First-principles data

Formula	Case	Theory	q_Bader(Hf) [e]	Total Bader charge on the ligands [e]	Displacement of the Hf atom toward the vacuum [Å]	Bond length from the Hf atom to its nearest bonded surface atom [Å]	CN of Hf to the surface (remaining bonds, excluding ligands)
HfF4(100)	top Hf atom (originally bonded to 6 F) carrying 1 NH2 (the surface has 1 F fewer), 1.52 nm² cell	r2SCAN+rVV10	2.86	-0.56	0.02	2.00	4